Computed values

formula  space group  system  functional  volume per atom [Å^3/atom]
LaGaSi  P-6m2  -  revTPSS  21.8
Hf2ZrNb6Mo3  Cmmm  -  HSE06  18.3
CrMoNi8  P4/m  -  PBEsol  10.8
Ta5As2P3  P-6m2  -  PBEsol  16.1
cobalt monosilicide (CoSi)  Pnma  biaxially strained by +1.2% in the (001) plane  SG4  11.4
KMg4SbBi2  P4/mmm  +0.8% uniaxial strain along [001]  PET-OMAD-S (machine-learned potential)  30.6
Li3Ag3In2Al4Se12  I-4  -  HSE06  25.0
CuInSn  R-3m  -  GAM  23.4
Cd3HgSeTe3  Pmm2  -  OFR2  32.7
TaAu5  C2/m  -  PBEsol  17.1
MgZnO2  Pmmn  -  PBEsol  9.5
La2CdCuSi2  P-6m2  -  vdW-DF-cx  22.8
Sc2PN  P4/mmm  P = 1.5 GPa  MS-PBEl  15.4
MoAlSb  I4mm  -  r2SCAN  17.0
SrPt2Al9  P6/mmm  -  WC  19.2
TiRuGe  P63/mmc  -  r²SCAN+D3(BJ)+SOC  14.3